In dissolved in Ni2Si in Pnma, No. 62 (Δμi ≤ 0 and vacancy E_f ≥ 0 as the only bounds on the rich limits, no limits from other compounds) was studied in optB86b-vdW on r²SCAN geometries (remark: the same calculation in r2SCAN missed its lab check), where its equilibrium Ea for Ni-vacancy-assisted diffusion from the ground-state site, Ni-rich equals 4.96 eV and its Si-rich equilibrium activation enthalpy of diffusion via V_Ni, with its most stable site as the zero of energy equals 1.74 eV.
Within optB86b-vdW on r²SCAN geometries, Na dissolved in Ni3Si in Pm-3m, No. 221 (Δμi ≤ 0 and vacancy E_f ≥ 0 as the only bounds on the rich limits, no limits from other compounds) (remark: the same calculation in r2SCAN missed its lab check; this route is in doubt) is found to have an equilibrium Ea for Ni-vacancy-assisted diffusion from the ground-state site, Ni-rich of 3.06 eV and a Si-rich equilibrium activation enthalpy of diffusion via V_Ni, with its most stable site as the zero of energy of 1.67 eV.
Within r²SCAN, dissolved Y in Ni2Al3 in P-3m1 (rich limits set by the pure elements or spontaneous vacancies, ignoring other compounds) (remark: this method missed its lab check; this route is in doubt) is found to have an equilibrium Ea for Ni-vacancy-assisted diffusion from the ground-state site, Ni-rich of 6.34 eV, a Ni-rich equilibrium activation enthalpy of diffusion via V_Al, with its most stable site as the zero of energy of 2.63 eV, an Al-rich equilibrium activation enthalpy of diffusion via V_Ni, with its most stable site as the zero of energy of 2.13 eV and an equilibrium Ea for Al-vacancy-assisted diffusion from the ground-state site, Al-rich of 3.75 eV.